GeSi3 [P3m1], -2.4% biaxial strain in the (0001) plane | CHGNet 0.3.0 (machine-learned potential) | average volume per atom 21 Å³/atom
CuAu-ordered GaInP2 [P-4m2], on the lattice of InAlP2 | DFT (PBE) | mean distance to the closest neighbouring atom 2.445 Å | Ga-site bond length averaged over the 4 nearest neighbours 2.411 Å
HCdOCl [P6_3mc], +2.4% uniaxial strain along [11-20], other dimensions held | PET-OMat-S (machine-learned potential) | E_strain 2.158 meV atom⁻¹ | σ_uniaxial (tensile > 0) 1.738 GPa
MoSe2, sheet | DFT (PBEsol) (remark: without LO-TO splitting) | highest-frequency Γ mode without LO–TO splitting 355 1/cm
VNbO5 [Cm], -2.4% biaxial strain in the (001) plane | r2SCAN meta-GGA | average volume per atom 13 Å³/atom
Zn6MgO7 [R3m] | MACE-MPA-0 (machine-learned potential) | ΔHf -1.7 eV/atom
GaAlIn2O6 [R3] | PBE+D3 | calculated minimum direct band gap 1.929 eV
ScBN2 [R3m] | r2SCAN+rVV10 | calculated minimum direct band gap 2.972 eV